{"compound": "diffusion of the interstitial O along the Σ3 (112)[1-10] symmetric tilt grain boundary in CsCl-type RuAl", "method": "RPBE", "remark": "not checked against measurements", "segregation energy from the same defect in bulk RuAl (negative if bound) [eV]": -0.61}
{"compound": "diffusion of the pair of substitutional Cl and a vacancy on Ru sites along the coincidence interface of RuAl(110) with O-terminated α-quartz SiO2(0001)", "system": "matched at 10:6 surface cells, rotated by 0°, SiO2 strained by 1.1% and -1%", "method": "RPBE", "remark": "the same calculation in r2SCAN missed its lab check; an idealized interface; not relaxed in its magnetic state; the interface was relaxed in a higher electronic state", "segregation energy from the same defect in bulk RuAl (negative if bound) [eV]": -6.98}